DFT results

Crystal, Case, Method, Remark, Principal ¹¹⁵In hyperfine value (smallest in size) [MHz], Principal ¹¹⁵In hyperfine value (middle in size) [MHz], Principal ¹¹⁵In hyperfine value (largest in size) [MHz]
cubic In2O3, "Hg on the In site (HgIn), charge 0, spin 1/2, on the In site with 6 O at a mean 2.19 Å, about C2 symmetry, nucleus: In with 6 O at 2.16 to 2.19 Å, 2.19 Å from the atom with the most spin, mean of 2 alike", HSE06, the isotropic part lacks core polarization, -40.2, -44.3, -44.9